DFT results

SrPdBr6 (R-3m) was studied in PET-MAD-S 1.6+D3(BJ) (machine-learned potential) (remark: doubtful: it relaxed to a cell whose proportions differ from the given one's by over 8%), where its formation energy per atom equals -1.25 eV/atom.